{"formula": "α-cristobalite SiO2(101) with 4.9 single silanols per nm²", "case": "N atom (in a molecule with no bond to the surface; bonded to 2 H and Si; accepting an H bond from O, donating an H bond to O) of intact adsorbed SiMe3(NH2), coverage 0.61 per nm²", "xc": "r2SCAN ΔSCF on r2SCAN+rVV10 geometries", "remark": "its lab check passed, but had no case like this", "N 1s binding energy (referenced to the vacuum level of the adsorbate-free surface, calibrated to one measured line) [eV]": 404.35}